DFT results

La2MoO6 (I-42m), (102) surface, ending in O (out of LaO) over La (out of LaO) and O
functional: DFT-r2SCAN
computed E_g,surf: 3.63 eV

pseudowollastonite (calcium metasilicate) (C2/c), Ca-site La (La(Ca)), lattice site 4a (0 0 0), growth environment most favourable for its incorporation
functional: r2SCAN with HSE06 band edges
remark: further charges may be stable
formation energy ΔE_f with the Fermi level at the center of the bandgap: -0.83 eV

Zr₆MnTe₂ (P6̄2m), (112̄0) facet, outermost layer Zr, subsurface 2 Zr and, on the other side, outermost layer Zr, subsurface 2 Zr and MnTe₂
functional: DFT-r2SCAN
average surface energy of the two slab faces: 1.32 J m⁻²
mean surface stress (f_xx + f_yy)/2 (tension positive): 0.8 N/m

Pb₅ZrTi₄O₁₅ (PZT 20/80) (Cmm2), Pb-site vacancy (V(Pb)), site 2a: 0 0 0
functional: DD-RSH-CAM
charge-state transition level (-2/0) referenced to the VBM: 0.46 eV
charge-state transition level (-2/0) under the CBM: 3.46 eV

CaNi2As2 (I4/mmm), neutral As vacancy, As-rich
functional: DFT-r2SCAN
formation energy: 2.45 eV

rhombohedral LaAlO3 (R-3c), N on O's site next to a vacancy of La
functional: DFT-HSE06
binding energy (energy cost of separating the pair) for (N(O)-V(La))⁺³ formed from N(O)⁺³ + V(La)⁰: 4.12 eV
binding energy (energy cost of separating the pair) for (N(O)-V(La))⁺² formed from N(O)⁺³ + V(La)⁻¹: 4.39 eV
binding energy (energy cost of separating the pair) for (N(O)-V(La))⁺¹ formed from N(O)⁺³ + V(La)⁻²: 3.62 eV
binding energy (energy cost of separating the pair) for (N(O)-V(La))⁻³ formed from N(O)⁰ + V(La)⁻³: 0.27 eV
binding energy (energy cost of separating the pair) for (N(O)-V(La))⁻⁴ formed from N(O)⁻¹ + V(La)⁻³: -0.50 eV

Hf₂TiS₆ (C2/m), S-site vacancy (V(S)), 4i position, fractional coordinates 0.37, 0, 0.98
functional: DD-RSH-CAM
remark: further charges may be stable
charge-state transition level (+1/+2) referenced to the VBM: 0.70 eV
charge-state transition level (+1/+2) under the CBM: 0.81 eV

Cs2ZrF6 (P-3m1), Ba on Cs's site
functional: r2SCAN with HSE06 band edges
remark: further charges may be stable
ZPL (h⁺ capture at q = 0): 7.11 eV
reorganization energy for hole capture by the q = 0 defect: 1.59 eV
average phonon energy ⟨ħω⟩ for hole trapping at a defect of charge 0: 48 meV
lower bound on the Huang–Rhys factor S for hole capture in charge state 0: 33.1
classical nonradiative hole-trapping barrier (defect charge 0 before capture): 4.79 eV
peak emission energy E_em for hole capture at charge 0 (if radiative): 5.52 eV

ZnP₂ (zinc diphosphide) (Pna2₁), (1 0 0) facet, outermost layer Zn, subsurface P, from the bulk band edges
functional: DFT-r2SCAN
valence band maximum below the vacuum level: 5.16 eV

Ba₂ZnN₂ (I4/mmm)
functional: r2SCAN with HSE06 band edges
p-type pinning level above the valence band edge: 0.94 eV
n-type pinning energy below the conduction band minimum: -0.86 eV

BaSi2O2N2 (Pbcn), V on Si's site
functional: r2SCAN with HSE06 band edges
ZPL (h⁺ capture at q = 0): 2.49 eV
reorganization energy for hole capture by the q = 0 defect: 1.05 eV
average phonon energy ⟨ħω⟩ for hole trapping at a defect of charge 0: 86 meV
lower bound on the Huang–Rhys factor S for hole capture in charge state 0: 12.3
classical nonradiative hole-trapping barrier (defect charge 0 before capture): 0.49 eV
peak emission energy E_em for hole capture at charge 0 (if radiative): 1.44 eV

Ni4PdAlP (P4/mmm), (100) surface, ending in half a plane of Ni2Al over Ni2PdP
functional: DFT-r2SCAN
surface energy: 2.17 J m⁻²